Calculated properties

## intermetallic Nb6WPd (I4/mmm), (100) face, 9.2 Å film
r2SCAN results
workfunction: 4.34 eV

## Na8Mo2N4S3O (P1)
PBEsol results
formation enthalpy: -0.81 eV/atom

## intermetallic MgRuIrSn (F-43m)
LDA results
DOS within ~0.4 eV of E_F: 0.505 states/eV per atom

## Ti2AlN (P63/mmc), Rh substituting for Al, 12.5% Rh
r2SCAN results
DOS within ~0.4 eV of E_F: 0.432 states/eV per atom